Relaxed structures from a DFT study of these cases:
- C on O's site with added H near the interface of amorphous Al2O3 on amorphous InGa3Zn2O8
- C on O's site near the interface of amorphous Al2O3 on amorphous InGa3Zn2O8

They can include metastable forms and reference structures, such as a clean host or a free molecule. Learned potentials proposed many of the starting structures, and made any amorphous part.

A periodic cell (Al52CGa30In10O157Zn20, charge +2), relaxed in r2SCAN:
270
Lattice="11 0 0 0 11 0 0 0 25.3497" pbc="T T T"
O 7.835 9.375 0.224
Ga 8.317 3.936 0.259
O 0.267 9.929 0.296
In 2.501 3.939 0.412
Zn 7.431 0.29 0.618
Zn 3.577 0.728 0.688
O 5.592 7.221 0.709
Ga 5.53 5.258 0.93
Ga 9.564 9.125 0.934
Ga 3.433 7.377 0.988
O 3.676 5.501 1.15
O 8.922 5.519 1.105
O 5.795 3.218 1.194
In 10.965 6.228 1.228
O 1.512 7.756 1.189
O 8.998 2.879 1.613
O 2.985 2.348 1.68
Zn 10.947 2.917 1.712
O 0.366 1.032 1.763
O 3.281 10.174 1.765
Zn 1.444 9.719 1.906
O 8.979 10.577 2.132
O 6.253 0.373 2.185
O 0.766 4.539 2.339
O 9.877 7.827 2.347
Ga 6.058 2.125 2.607
Zn 8.307 6.462 2.741
O 6.041 5.549 2.758
O 3.949 7.895 2.758
Ga 10.288 0.41 3.137
O 7.259 8.06 3.099
Zn 8.699 3.742 3.265
Ga 5.631 7.323 3.267
Ga 2.835 2.075 3.458
Ga 3.878 9.963 3.471
In 7.302 10.07 3.47
O 0.392 9.884 3.618
O 7.304 2.49 3.928
O 4.672 2.598 3.859
Zn 4.805 4.617 3.854
O 1.015 6.813 3.907
Ga 10.737 8.121 3.974
Ga 1.308 4.917 4.066
O 2.888 0.428 4.174
O 10.049 1.909 4.253
O 8.783 5.312 4.278
Zn 2.869 7.213 4.32
O 5.436 9.925 4.473
O 1.766 3.029 4.573
O 3.164 5.269 4.643
O 8.685 10.742 4.927
O 5.174 7.323 5.114
O 2.979 8.994 5.067
Zn 1.608 10.415 5.135
Ga 8.378 1.598 5.192
Ga 5.554 2.54 5.538
O 6.008 4.335 5.577
O 10.141 8.086 5.696
Zn 10.799 2.998 5.771
O 0.616 4.82 5.839
Ga 4.645 8.952 5.964
O 6.727 1.255 6.125
In 7.943 5.06 6.201
Zn 4.95 5.907 6.321
O 8.841 2.961 6.47
In 2.527 3.919 6.488
O 4.129 2.478 6.738
Zn 10.895 6.437 6.652
In 9.239 9.683 6.687
O 0.654 10.395 6.761
O 4.566 10.549 7.14
O 7.194 9.279 7.288
Ga 6.379 10.916 7.33
O 0.985 2.561 7.369
O 9.318 5.818 7.502
O 6.448 6.085 7.593
O 3.791 5.128 7.656
O 1.412 7.199 7.683
O 4.353 8.091 7.736
Zn 1.582 0.731 7.835
Ga 0.992 8.917 7.883
O 8.971 0.376 8.005
In 8.143 2.299 8.443
Ga 4.516 2.032 8.474
Zn 3.078 6.709 8.608
O 10.228 9.062 8.599
O 6.178 1.218 8.702
Ga 4.04 9.671 8.736
In 6.357 7.855 8.752
Ga 5.577 4.918 8.89
O 2.228 9.82 8.921
Ga 0.457 2.931 9.109
O 7.252 4.076 9.062
O 2.968 1.385 9.161
Zn 8.928 5.208 9.263
O 9.744 3.296 9.608
O 1.701 4.283 9.577
O 0.35 0.961 9.678
O 4.666 3.438 9.69
Ga 9.743 10.926 9.683
O 4.899 6.407 9.841
O 5.555 9.644 9.813
O 7.942 7.248 9.964
Ga 9.643 7.948 9.975
Zn 2.07 0.219 10.447
O 10.314 6.304 10.355
Zn 6.455 0.319 10.475
O 8.328 0.997 10.474
Ga 3.102 3.48 10.632
O 2.449 7.242 10.817
O 9.835 9.517 11.044
In 1.083 5.667 11.136
O 3.133 10.03 11.471
C 1.609 2.437 11.629
In 9.168 2.529 11.65
O 0.584 3.178 11.577
Ga 4.249 6.614 11.608
Zn 7.796 6.261 11.709
O 5.404 1.026 11.947
O 3.389 4.878 11.935
O 8.398 4.443 12.146
Ga 2.207 8.639 12.228
O 5.992 6.846 12.313
Zn 4.663 10.308 12.536
Ga 9.805 9.045 12.848
O 10.155 1.072 12.864
O 8.404 7.826 12.942
O 0.519 8.097 12.897
Ga 0.996 1.037 12.965
O 3.623 7.753 13.088
O 0.546 5.392 13.185
Ga 6.114 1.926 13.336
O 5.976 3.736 13.531
Ga 6.651 8.08 13.529
O 7.955 2.118 13.602
Zn 4.151 4.3 13.6
O 1.61 10.472 13.568
O 6.189 9.914 13.698
Al 7.834 4.063 13.795
O 1.186 2.551 14.024
Al 0.173 3.994 14.158
Al 0.636 6.858 14.183
O 9.65 9.957 14.432
Ga 9.326 0.898 14.61
O 9.494 3.933 14.645
O 7.486 5.574 14.75
Al 3.747 7.516 14.923
O 5.425 1.343 15.015
O 4.214 5.695 15
O 2.071 6.723 15.136
O 5.806 7.564 15.13
O 3.428 9.289 15.226
O 10.297 7.14 15.259
Al 1.989 10.315 15.271
Al 6.304 10.799 15.276
O 3.282 3.388 15.393
Al 5.883 5.744 15.629
O 7.917 0.308 15.839
Al 1.537 2.458 15.812
O 0.906 4.264 15.773
Al 2.592 5.09 15.812
Al 8.745 6.395 15.768
O 10.437 1.83 15.912
Al 9.966 8.882 15.877
O 2.285 0.887 15.986
Al 4.746 2.65 16.125
O 8.316 8.14 16.131
O 0.626 9.536 16.123
O 5.798 4.073 16.435
Al 9.636 3.391 16.454
O 5.746 9.73 16.53
Al 6.654 8.177 16.776
O 8.944 5.059 16.94
Al 4.099 9.296 16.924
O 7.999 2.752 17.004
O 4.023 7.552 16.99
O 6.713 6.309 17.185
Al 7.266 4.335 17.419
Al 7.923 1.066 17.485
O 4.339 1.883 17.626
O 2.616 5.227 17.562
O 2.835 10.157 17.642
O 1.582 2.542 17.718
Al 2.697 0.978 17.921
Al 1.106 9.547 17.868
O 10.326 3.4 18.181
Al 2.876 6.883 18.152
O 10.261 9.049 18.25
O 1.442 7.873 18.264
O 6.525 0.498 18.359
O 9.384 0.742 18.43
Al 1.262 4.287 18.364
Al 10.932 1.746 18.521
O 6.904 8.467 18.506
O 0.92 0.199 18.578
O 0.164 5.664 18.561
Al 9.511 4.992 18.955
Al 7.291 6.763 18.975
Al 10.786 7.372 18.996
O 7.537 4.703 19.119
O 9.037 6.78 19.074
Al 5.168 1.481 19.215
Al 9.508 10.227 19.386
O 4.665 9.287 19.499
Al 6.395 9.931 19.525
O 3.392 0.909 19.655
O 3.509 6.718 19.761
O 1.95 4.214 20.07
O 5.988 6.368 20.106
O 0.514 1.902 20.224
O 6.014 2.801 20.168
O 8.023 10.154 20.253
Al 1.042 0.155 20.483
Al 6.171 4.608 20.548
Al 4.91 7.782 20.549
O 5.649 0.358 20.623
O 2.121 9.717 20.576
O 9.853 4.683 20.683
O 0.21 7.438 20.716
Al 3.825 10.43 20.66
O 10.494 10.345 20.805
Al 2.998 5.455 20.853
Al 1.368 2.996 21.25
O 6.302 8.687 21.337
O 4.425 4.554 21.398
Al 6.636 1.654 21.549
Al 1.755 8.144 21.541
Al 0.109 5.783 21.586
O 3.65 8.2 21.835
O 8.315 2.35 21.948
Al 7.651 9.614 21.905
O 7.234 4.864 22.03
O 1.869 6.24 21.95
Al 8.895 4.185 22.098
O 1.057 0.433 22.274
O 2.746 2.431 22.259
O 0.5 3.977 22.397
O 3.928 10.893 22.495
Al 10.664 10.219 22.615
Al 4.194 3.353 22.672
O 9.137 9.075 22.74
O 7.058 0.12 22.77
O 9.838 5.962 22.845
O 5.676 2.42 22.861
O 0.861 8.85 23.04
Al 2.53 0.815 23.054
Al 6.619 5.78 23.418
O 5.047 6.404 23.393
Al 4.248 7.919 23.448
Al 5.405 10.816 23.509
Al 8.726 1.72 23.568
Al 9.311 7.474 23.551
O 10.04 0.559 23.919
O 9.307 3.591 23.917
O 7.619 7.137 23.986
Al 0.077 3.997 24.069
O 5.468 9.128 24.053
O 4.093 3.489 24.432
O 2.946 8.062 24.626
O 2.142 0.572 24.716
Al 5.741 2.586 24.766
O 6.691 4.618 24.812
Al 1.113 8.432 24.786
O 5.176 0.841 24.933
O 7.553 1.951 24.886
O 0.943 5.211 24.986
O 10.317 7.737 24.996
Al 6.633 8.209 25.035
O 0.579 2.648 25.1
Al 0.444 0.79 25.259

A periodic cell (Al52CGa30In10O157Zn20, charge +2), relaxed in r2SCAN:
270
Lattice="11 0 0 0 11 0 0 0 25.3497" pbc="T T T"
Ga 8.355 3.913 0.206
O 7.851 9.378 0.225
O 0.277 9.912 0.293
In 2.506 3.919 0.415
Zn 7.513 0.313 0.7
Zn 3.574 0.713 0.688
O 5.597 7.205 0.7
Ga 5.539 5.241 0.939
Ga 9.577 9.109 0.927
Ga 3.449 7.354 0.984
O 8.931 5.489 1.129
O 5.777 3.202 1.199
O 3.683 5.48 1.153
In 10.972 6.207 1.234
O 1.522 7.735 1.19
O 8.988 2.855 1.595
O 0.367 1.012 1.745
O 2.977 2.328 1.689
Zn 10.935 2.896 1.689
O 3.289 10.157 1.766
Zn 1.452 9.699 1.901
O 8.984 10.567 2.144
O 6.264 0.371 2.203
O 0.759 4.505 2.347
O 9.88 7.823 2.342
Ga 6.052 2.123 2.619
Zn 8.305 6.472 2.721
O 6.029 5.534 2.772
O 3.95 7.862 2.759
Ga 10.314 0.395 3.13
O 7.251 8.049 3.09
Zn 8.668 3.785 3.206
Ga 5.629 7.308 3.296
Ga 2.824 2.05 3.469
Ga 3.877 9.941 3.475
In 7.298 10.052 3.488
O 0.4 9.866 3.623
O 7.315 2.515 3.911
O 4.661 2.585 3.872
Zn 4.783 4.612 3.864
O 0.975 6.774 3.907
Ga 10.723 8.11 3.976
Ga 1.279 4.878 4.08
O 2.879 0.401 4.183
O 10.077 1.854 4.273
O 8.762 5.323 4.266
Zn 2.831 7.182 4.283
O 5.432 9.87 4.465
O 1.766 3.004 4.598
O 3.139 5.255 4.662
O 2.972 8.947 5.038
O 8.648 10.724 4.966
O 5.189 7.289 5.142
Ga 8.378 1.599 5.159
Zn 1.613 10.362 5.151
Ga 5.515 2.535 5.558
O 5.959 4.33 5.601
O 10.141 8.102 5.7
Zn 10.807 2.955 5.794
O 0.59 4.784 5.858
Ga 4.611 8.898 5.977
O 6.719 1.266 6.104
In 7.896 5.064 6.172
O 8.839 2.961 6.437
Zn 4.896 5.908 6.372
In 2.52 3.933 6.508
Zn 10.863 6.423 6.641
In 9.218 9.659 6.721
O 4.102 2.458 6.775
O 0.807 10.336 6.856
O 4.565 10.504 7.053
O 7.195 9.281 7.343
Ga 6.355 10.891 7.259
O 1.048 2.535 7.424
O 9.252 5.855 7.465
O 6.4 6.083 7.632
O 3.742 5.137 7.719
O 1.372 7.133 7.678
Zn 1.674 0.733 7.805
O 4.285 8.12 7.79
O 9.08 0.394 8.002
Ga 1.001 8.849 7.987
In 8.143 2.274 8.384
Ga 4.538 1.947 8.483
O 10.212 9.06 8.623
O 6.226 1.165 8.674
Zn 3.019 6.731 8.72
Ga 3.961 9.818 8.738
In 6.248 7.875 8.79
Ga 5.529 4.881 8.89
O 3.237 0.781 9.036
O 7.207 4.03 9.049
Ga 0.449 2.838 9.162
Zn 8.853 5.203 9.2
O 2.189 9.471 9.243
O 9.727 3.294 9.497
O 0.426 0.952 9.733
O 4.598 3.353 9.658
Ga 9.786 10.921 9.697
O 1.687 4.074 9.789
O 4.901 6.354 9.902
O 5.458 9.663 9.874
O 7.867 7.346 9.977
Ga 9.582 7.968 9.992
O 10.177 6.284 10.356
Zn 2.044 0.06 10.52
Zn 6.501 0.279 10.458
O 8.389 0.99 10.502
Ga 3.193 3.4 10.825
O 2.324 6.973 10.782
O 9.866 9.511 11.085
In 0.849 5.464 11.181
In 9.164 2.638 11.568
Zn 7.831 6.292 11.669
Ga 4.374 6.45 11.691
O 2.955 10.023 11.836
O 5.486 0.976 11.963
O 0.069 3.423 12.009
O 3.594 4.767 12.043
Ga 2.231 8.354 12.041
O 8.28 4.47 12.116
Ga 1.622 2.207 12.185
O 6.07 6.835 12.362
Zn 4.689 10.272 12.53
C 0.611 0.644 12.889
O 10.344 0.848 12.865
Ga 9.833 9.042 12.904
O 3.624 7.597 13.037
O 8.467 7.801 12.976
O 0.608 8.257 13.033
Ga 6.246 1.856 13.34
O 0.596 5.577 13.258
O 8.122 1.997 13.531
O 6.076 3.65 13.622
Ga 6.718 8.066 13.573
Zn 4.213 4.167 13.732
O 6.237 9.897 13.713
O 1.119 10.838 13.708
Al 7.861 4.122 13.798
O 1.413 2.705 13.946
Al 0.166 3.994 13.888
Al 0.658 6.972 14.289
O 9.584 9.943 14.498
O 9.515 3.969 14.574
Ga 9.336 0.854 14.681
O 7.487 5.61 14.771
Al 3.743 7.484 14.879
O 5.487 1.335 15.021
O 4.216 5.675 15.021
O 5.772 7.572 15.131
O 3.334 9.32 15.082
O 2.089 6.753 15.22
Al 1.918 10.387 15.238
Al 6.347 10.791 15.284
O 10.307 7.214 15.357
O 3.324 3.392 15.453
Al 1.535 2.472 15.738
O 0.847 4.236 15.728
Al 5.879 5.747 15.655
O 10.517 1.853 15.807
Al 2.552 5.079 15.808
Al 8.747 6.442 15.774
O 7.934 0.308 15.896
O 2.321 0.913 15.952
Al 9.927 8.922 16.01
Al 4.798 2.643 16.138
O 8.254 8.164 16.13
O 0.626 9.575 16.113
Al 9.776 3.478 16.371
O 5.842 4.067 16.456
O 5.712 9.751 16.514
Al 6.597 8.181 16.789
Al 4.047 9.338 16.769
O 8.985 5.097 16.922
O 4.007 7.61 16.949
O 8.103 2.78 16.95
O 6.697 6.326 17.2
Al 7.334 4.332 17.394
Al 7.951 1.123 17.501
O 4.365 1.875 17.625
O 2.602 5.244 17.556
O 2.856 10.178 17.61
O 1.601 2.535 17.7
Al 1.135 9.572 17.842
Al 2.723 1.002 17.902
Al 2.879 6.911 18.123
O 10.224 9.068 18.148
O 10.377 3.422 18.156
O 1.436 7.901 18.249
O 6.554 0.532 18.366
O 9.416 0.771 18.428
Al 1.266 4.287 18.358
Al 10.97 1.768 18.523
O 6.894 8.487 18.508
O 0.934 0.198 18.575
O 0.18 5.674 18.582
Al 9.525 5.001 18.963
Al 7.303 6.779 18.962
Al 10.796 7.379 18.979
O 7.568 4.714 19.1
O 9.049 6.801 19.067
Al 5.178 1.491 19.211
Al 9.522 10.24 19.357
Al 6.41 9.96 19.517
O 3.421 0.908 19.649
O 4.695 9.318 19.555
O 3.53 6.735 19.729
O 6.014 2.843 20.131
O 1.973 4.206 20.055
O 6.013 6.39 20.109
O 0.536 1.902 20.226
O 8.044 10.143 20.241
Al 1.055 0.153 20.478
Al 6.188 4.64 20.541
O 5.707 0.399 20.645
Al 4.931 7.799 20.562
O 2.138 9.719 20.572
O 9.854 4.664 20.686
O 0.225 7.462 20.692
Al 3.828 10.436 20.671
Al 3.014 5.464 20.819
O 10.513 10.325 20.777
Al 1.383 3.007 21.249
O 4.436 4.564 21.389
O 6.319 8.688 21.385
Al 6.627 1.742 21.493
Al 1.773 8.136 21.531
Al 0.114 5.793 21.564
O 3.66 8.19 21.841
O 1.879 6.242 21.912
Al 7.69 9.59 21.891
O 8.309 2.323 21.951
O 7.245 4.85 22.028
Al 8.911 4.156 22.128
O 1.073 0.415 22.269
O 2.759 2.425 22.251
O 0.518 3.987 22.394
O 3.955 10.897 22.491
Al 10.692 10.186 22.597
Al 4.198 3.364 22.668
O 9.164 9.056 22.721
O 7.164 0.119 22.83
O 5.681 2.417 22.848
O 9.862 6.01 22.802
O 0.884 8.832 23.036
Al 2.545 0.811 23.052
Al 6.639 5.766 23.427
O 5.071 6.402 23.384
Al 8.529 1.394 23.474
Al 4.268 7.914 23.452
Al 5.43 10.82 23.517
Al 9.323 7.469 23.552
O 10.016 0.483 23.883
O 9.309 3.708 23.917
O 7.636 7.126 24.004
Al 0.073 3.983 24.064
O 5.484 9.133 24.06
O 4.096 3.487 24.427
O 2.961 8.046 24.627
O 2.142 0.557 24.709
Al 5.745 2.587 24.773
O 6.688 4.593 24.815
Al 1.126 8.41 24.785
O 5.161 0.852 24.92
O 7.562 1.919 24.874
O 0.953 5.185 24.996
O 10.329 7.722 24.999
Al 6.646 8.206 25.042
O 0.563 2.619 25.08
Al 0.436 0.771 25.235

A periodic cell (Al52CGa30In10O157Zn20, charge +2), relaxed in r2SCAN:
270
Lattice="11 0 0 0 11 0 0 0 25.3497" pbc="T T T"
Ga 8.352 3.926 0.223
O 7.845 9.384 0.214
O 0.264 9.919 0.289
In 2.507 3.918 0.416
Zn 7.507 0.327 0.714
Zn 3.576 0.703 0.695
O 5.589 7.202 0.673
Ga 9.564 9.112 0.922
Ga 5.529 5.241 0.956
Ga 3.446 7.361 0.979
O 3.672 5.485 1.141
O 8.922 5.503 1.126
O 5.774 3.206 1.215
In 10.967 6.216 1.239
O 1.518 7.742 1.177
O 8.979 2.861 1.607
O 2.971 2.323 1.687
Zn 10.925 2.901 1.689
O 3.264 10.132 1.744
O 0.34 1.015 1.761
Zn 1.419 9.704 1.909
O 8.95 10.574 2.138
O 6.23 0.379 2.199
O 0.75 4.505 2.341
O 9.851 7.821 2.329
Ga 6.008 2.125 2.646
Zn 8.281 6.44 2.74
O 5.987 5.533 2.794
O 3.93 7.845 2.762
Ga 10.257 0.415 3.143
O 7.232 8.03 3.105
Zn 8.669 3.721 3.26
Ga 5.604 7.304 3.338
Ga 2.785 2.055 3.467
Ga 3.838 9.918 3.458
In 7.254 10.044 3.473
O 0.342 9.865 3.606
O 7.266 2.501 3.939
O 4.613 2.577 3.9
Zn 4.746 4.609 3.902
O 0.924 6.767 3.895
Ga 10.674 8.109 3.973
O 2.844 0.392 4.149
Ga 1.236 4.865 4.085
O 9.984 1.88 4.287
O 8.705 5.287 4.296
Zn 2.782 7.177 4.284
O 5.391 9.84 4.439
O 1.723 2.995 4.6
O 3.085 5.254 4.691
O 8.592 10.733 4.949
O 2.926 8.946 5.024
Zn 1.57 10.371 5.11
Ga 8.278 1.583 5.216
O 5.145 7.271 5.166
Ga 5.407 2.506 5.619
O 5.867 4.303 5.635
O 10.041 8.079 5.681
Zn 10.703 2.947 5.818
O 0.5 4.759 5.843
Ga 4.578 8.903 5.972
O 6.617 1.244 6.162
In 7.8 5.024 6.193
Zn 4.81 5.907 6.411
O 8.74 2.929 6.507
In 2.421 3.945 6.541
Zn 10.723 6.378 6.616
In 9.064 9.634 6.692
O 0.628 10.374 6.743
O 3.992 2.479 6.831
O 4.45 10.512 7.029
O 7.038 9.254 7.246
O 0.932 2.516 7.426
Ga 6.232 10.894 7.379
O 9.155 5.791 7.509
O 1.274 7.109 7.562
Zn 1.61 0.706 7.691
O 6.313 6.039 7.671
O 3.652 5.143 7.769
O 4.202 8.09 7.764
Ga 0.844 8.825 7.797
O 8.857 0.343 8.043
In 7.991 2.258 8.473
O 10.09 8.997 8.521
Ga 4.381 2.007 8.572
O 6.06 1.212 8.748
Zn 2.887 6.771 8.694
Ga 3.853 9.793 8.696
In 6.169 7.864 8.764
O 3.067 0.829 9.019
Ga 5.383 4.883 8.96
O 2.044 9.507 8.99
O 7.048 4.007 9.139
Ga 0.33 2.803 9.165
Zn 8.697 5.145 9.241
O 9.615 3.245 9.583
O 1.539 4.109 9.724
O 5.433 9.706 9.69
Ga 9.6 10.926 9.72
O 0.243 0.934 9.761
O 4.383 3.375 9.793
O 4.838 6.396 9.95
Ga 9.464 7.974 9.92
O 7.746 7.407 10.017
Zn 1.841 10.966 10.345
O 9.973 6.279 10.396
Zn 6.255 0.27 10.57
O 8.205 0.964 10.556
O 2.124 7.029 10.633
Ga 2.934 3.533 10.93
O 9.834 9.509 11.015
In 0.728 5.553 11.086
O 2.999 9.919 11.414
In 9.184 2.494 11.663
Zn 7.933 6.295 11.725
Ga 4.487 6.461 11.759
Ga 2.226 8.353 11.921
O 0.25 3.404 11.96
O 5.243 0.977 12.089
O 8.389 4.426 12.125
O 3.542 4.87 12.085
C 1.505 2.707 12.192
O 6.151 6.806 12.437
Ga 1.069 0.867 12.703
O 10.261 0.958 12.88
Ga 9.851 9.113 12.853
Zn 4.156 10.514 12.907
O 3.634 7.663 12.977
O 8.488 7.873 12.983
O 0.641 8.35 12.98
O 0.531 5.665 13.181
Ga 6.17 1.866 13.364
Ga 6.724 8.182 13.538
O 8.035 2.067 13.584
O 1.671 2.937 13.592
O 6.046 3.68 13.589
Zn 4.186 4.159 13.719
O 6.208 9.968 13.74
O 2.164 10.858 13.658
Al 7.88 4.067 13.783
Al 0.229 4.097 13.889
Al 0.722 7.053 14.221
O 9.584 3.953 14.548
O 9.72 9.977 14.478
Ga 9.42 0.889 14.606
O 7.559 5.573 14.762
Al 3.829 7.519 14.858
O 4.271 5.7 14.999
O 5.506 1.349 15.085
O 5.849 7.583 15.126
O 2.152 6.789 15.156
O 3.562 9.299 15.184
O 10.394 7.229 15.328
Al 2.163 10.399 15.348
Al 6.401 10.807 15.306
O 3.347 3.405 15.471
O 0.961 4.241 15.594
Al 5.946 5.762 15.614
Al 8.825 6.451 15.727
O 10.661 1.916 15.753
Al 1.588 2.518 15.829
Al 2.628 5.13 15.783
O 8.021 0.337 15.863
O 2.38 0.991 16.034
Al 10.029 8.941 15.966
O 8.357 8.175 16.111
O 0.738 9.61 16.071
Al 4.831 2.669 16.164
Al 9.796 3.478 16.352
O 5.881 4.091 16.447
O 5.835 9.751 16.568
Al 6.715 8.181 16.774
O 8.149 2.8 16.919
O 9.059 5.115 16.895
Al 4.197 9.289 16.928
O 4.093 7.563 17.017
O 6.783 6.327 17.175
Al 7.386 4.372 17.362
Al 8 1.138 17.474
O 2.616 5.258 17.536
O 2.904 10.196 17.545
O 4.404 1.928 17.665
O 1.645 2.597 17.738
Al 1.182 9.591 17.821
Al 2.771 1.03 17.923
O 10.411 3.438 18.135
Al 2.915 6.905 18.141
O 10.292 9.094 18.125
O 1.487 7.919 18.244
O 6.61 0.56 18.361
O 9.473 0.791 18.397
Al 1.321 4.315 18.404
Al 0.012 1.793 18.529
O 6.966 8.477 18.51
O 0.999 0.228 18.561
O 0.228 5.689 18.584
Al 9.571 5.012 18.953
Al 7.354 6.769 18.956
Al 10.841 7.397 18.971
O 7.616 4.724 19.08
O 9.101 6.811 19.064
Al 5.232 1.5 19.216
Al 9.567 10.259 19.334
O 4.716 9.319 19.471
Al 6.459 9.946 19.516
O 3.458 0.907 19.653
O 3.552 6.729 19.751
O 6.06 2.843 20.147
O 2.001 4.229 20.093
O 6.046 6.388 20.093
O 0.568 1.917 20.227
O 8.094 10.184 20.227
Al 1.1 0.166 20.47
Al 6.219 4.639 20.542
Al 4.96 7.8 20.527
O 5.732 0.387 20.633
O 2.176 9.727 20.556
O 9.893 4.669 20.678
O 0.269 7.468 20.686
Al 3.873 10.431 20.664
O 10.558 10.331 20.754
Al 3.049 5.477 20.865
Al 1.399 3.015 21.271
O 6.347 8.741 21.296
O 4.468 4.557 21.396
Al 6.66 1.732 21.506
Al 1.801 8.156 21.528
Al 0.144 5.805 21.57
O 3.704 8.229 21.815
O 1.909 6.265 21.944
Al 7.718 9.621 21.871
O 8.337 2.338 21.953
O 7.269 4.859 22.027
Al 8.94 4.178 22.128
O 1.097 0.425 22.258
O 2.777 2.43 22.26
O 0.531 3.998 22.409
O 3.978 10.909 22.486
Al 10.713 10.202 22.583
Al 4.223 3.356 22.673
O 9.181 9.066 22.702
O 7.18 0.139 22.814
O 9.866 6.016 22.787
O 5.7 2.407 22.855
O 0.903 8.85 23.027
Al 2.563 0.812 23.056
O 5.085 6.417 23.335
Al 6.644 5.765 23.428
Al 4.277 7.925 23.44
Al 8.559 1.432 23.486
Al 9.328 7.477 23.54
Al 5.448 10.837 23.516
O 10.035 0.498 23.872
O 9.313 3.709 23.926
O 7.642 7.131 23.989
O 5.505 9.138 24.029
Al 0.077 3.983 24.078
O 4.107 3.487 24.428
O 2.967 8.051 24.613
O 2.143 0.556 24.709
Al 5.752 2.591 24.788
O 6.682 4.595 24.82
Al 1.128 8.418 24.78
O 5.165 0.853 24.925
O 7.567 1.924 24.881
O 0.95 5.188 25.003
O 10.333 7.729 24.984
Al 6.649 8.207 25.033
O 0.567 2.618 25.088
Al 0.438 0.772 25.244
